Fe4CoNi (space group P2/m) | DFT (LDA) | near-Fermi-level density of states (DOS, window half-width ≈ 0.4 eV): 1.196 states/eV per atom | spin polarization P close to the Fermi level: -41.91 % | highest spin moment of any atom: 2.475 μB
Ga4Sc3HfSb4 (space group I4mm), constrained to the HfTi3Ga4Sb4 lattice | DFT-PBEsol | near-Fermi-level density of states (DOS, window half-width ≈ 0.4 eV): 0.541 states/eV per atom
V4WMn (space group I-4m2) | DFT-r2SCAN | near-Fermi-level density of states (DOS, window half-width ≈ 0.4 eV): 0.807 states/eV per atom | spin polarization P close to the Fermi level: 40.53 % | max. Γ phonon freq. (computed cell): 428.7 cm-1 | highest spin moment of any atom: 3.550 μB | E_mix (ref. WV2 and MnV2, both Fd-3m): 40.29 meV/atom
Ga2Ni2MgLa (space group C2/m) | DFT-PBEsol | near-Fermi-level density of states (DOS, window half-width ≈ 0.4 eV): 0.646 states/eV per atom | max. Γ phonon freq. (computed cell): 313.4 cm-1
Ga3Ba2Si (space group Amm2) | DFT-PBEsol | near-Fermi-level density of states (DOS, window half-width ≈ 0.4 eV): 0.607 states/eV per atom
Co2LuYC2 (space group Fmmm) | BEEF-vdW | near-Fermi-level density of states (DOS, window half-width ≈ 0.4 eV): 0.650 states/eV per atom | spin polarization P close to the Fermi level: -29.25 % | highest spin moment of any atom: 0.517 μB | E_mix (ref. YCoC and LuCoC, both P42/mmc): 2.857 meV/atom
NiLaCa2Sr (space group P4/mmm) | optB86b-vdW | near-Fermi-level density of states (DOS, window half-width ≈ 0.4 eV): 0.910 states/eV per atom
SnMoVTiS8 (space group P2/m) | r²SCAN+D3(BJ) | near-Fermi-level density of states (DOS, window half-width ≈ 0.4 eV): 0.400 states/eV per atom | spin polarization P close to the Fermi level: 66.07 % | max. Γ phonon freq. (computed cell): 368.4 cm-1 | highest spin moment of any atom: 1.283 μB